Computed values

* BeSiB2 (space group I41/amd): r²SCAN formation energy from the elements 0.14 eV atom⁻¹
* Ge3Te2O12 (space group R-3), (01-15) surface: r²SCAN surface energy 0.77 J/m^2
* MoO3 (space group P63/m), interstitial H: the study of a defect in HSE06 (with r2SCAN's lattice and size correction) E_C − E_D of interstitial hydrogen (HSE06) 1.46 eV, defect acceptor charge transition level (CTL) relative to E_V from the HSE06 hybrid functional 4.48 eV, deepest defect level from the nearest band edge (HSE06) 1.46 eV, formation energy of interstitial H⁺ at the valence band maximum (HSE06, relative to H2 gas) -2.67 eV
* Nb3Y6C8 (space group P-31m): r²SCAN maximum magnetic moment on an individual atom 0.03 μ_B, magnetization 0.04 T, absolute value of the spin polarization at E_F 17 %
* Mo2ZnLi2O8 (space group R3): r²SCAN shear modulus 13 GPa, Young's modulus of elasticity 32 GPa
* LuSb3Se6 (space group P21/c), (001) surface plane, slab: large: the study of adsorption in HSE06+D4 (starting from r2SCAN+rVV10's structures) CO adsorption energy (HSE06+D4) -0.59 eV
* tetragonal YC2 (space group I4/mmm): r²SCAN net magnetic moment μ 0.00 Bohr magnetons per atom
* RuZrB (space group P-62m), (20-21) surface plane: r²SCAN work function Φ 3.93 eV